With r2SCAN+rVV10, we obtain for a free-standing (111) film of 5 cation layers cut from rhombohedral (R3) HfO2 (indexed on a 5.1 × 5.1 × 5.1 Å cell, with 1 × (F⁻ added on the positive face and O replaced by F on the negative face) per 44 Å² cell) (remark: not checked against measurements; it may have no barrier to the lower form; only metastable; the k-mesh can miss a band edge) an IE (positive polar face) of 7.69 eV, an ionization potential (IP) of the negative polar face of 7.14 eV, an electron affinity E_vac − EC on the side with positive bound polarization charge of 3.22 eV, an electron affinity E_vac − EC on the side with negative bound polarization charge of 2.67 eV and a calculated electronic band gap (counting any surface states) of 4.48 eV. Calculations on a free-standing (101) film of 5 cation layers cut from non-polar orthorhombic (Pbcn) Hf0.5Zr0.5O2 (indexed on a 4.9 × 5.7 × 5.2 Å cell, Hf and Zr in alternate planes, bare) with one-shot HSE06 on r2SCAN+rVV10 orbitals and geometries (remark: not checked against measurements; it may have no barrier to the lower form; only metastable; the k-mesh can miss a band edge) yield an E_vac − E_VBM at the surface with the higher E_vac of 7.43 eV, an ionization energy (IE) on the side with the lower vacuum energy of 7.06 eV, an electron affinity (EA) at the higher-vacuum-level face of 2.02 eV, a χ (surface with lower E_vac) of 1.65 eV and a calculated electronic band gap (counting any surface states) of 5.41 eV.